DFT results

With r2SCAN meta-GGA, we obtain for the (100) face of Mg2CaF6 (P4_2/mnm, tetragonal) a surface energy of 0.73 J/m².

With r²SCAN+rVV10, we obtain for the (210) surface of POBr3 (Pnma) a surface energy of 0.13 J/m².

With r2SCAN meta-GGA, we obtain for the (10-10) face of ordered Mg0.2Cd0.8Se (P3m1, trigonal) a surface energy of 0.36 J/m².

Calculations on the (103) face of Ti2LaN2 (Immm, orthorhombic) with r2SCAN meta-GGA yield a surface energy of 1.15 J/m².

With r2SCAN meta-GGA, we obtain for the (110) face of Fe4Mn (Fmmm, orthorhombic) a surface energy of 2.27 J/m².

Calculations on the (11-20) surface of Zn4Se3S (R3m) with r²SCAN+rVV10 yield a surface energy of 0.56 J/m².

Calculations on the (10-10) face of Zr2CAs (P6_3/mmc, hexagonal) with DFT (PBEsol) yield a surface energy of 1.55 J/m².

Calculations on the (210) face of Sc5Se4 (I4/m, tetragonal) with r2SCAN meta-GGA yield a surface energy of 0.63 J/m².